Calculated properties

Formula & Space group & Case & Theory & Remark & Result & experiment \\
\hline
fluorinated (0001)-oriented alpha-phase Al$_2$O$_3$, fluorine areal density 15.3×10¹⁴ cm⁻² & - & reaction Al(acac)2* + F* → Al vacancy + AlF(acac)2(g) at a top Al atom (originally bonded to 3 O and 3 F), 1.37 nm² supercell & r2SCAN+rVV10 & not checked against measurements; a state may be metastable & etch product desorption energy 2.06 eV & - \\
cubic CeO$_2$ & - & Sc substitutional on Ce (ScCe), μ$_i$ = μ$_i$(pure element) for every species & rev-vdW-DF2 with HSE06 band edges & not checked against measurements & defect formation energy with E$_F$ halfway between the VBM and CBM 2.21 eV; q minimizing the formation energy E$_f$(q) at E$_F$ = E$_g$/2 above the VBM -1 e & - \\
SiC* → C* + Si* on Rh(111) & - & - & harmonic transition-state theory on optB88-vdW//rev-vdW-DF2 & the same calculation in rev-vdW-DF2 missed its lab check on barriers & log10 of the forward rate coefficient in s⁻¹ at 200 °C 10.5; log10 of the forward rate coefficient in s⁻¹ at 300 °C 10.8; log10 of the forward rate coefficient in s⁻¹ at 400 °C 11.1; log10 of the reverse rate coefficient in s⁻¹ per surface site at 300 °C, for unit coverages of the reacting species 7.2 & - \\
HfC & Fm-3m & - & DFT-r2SCAN & - & unit-cell parameter a 4.641 Å; enthalpy of formation (against diamond) -1.14 eV atom⁻¹ & a = 4.636 Å (B1 (NaCl), MC_x) \\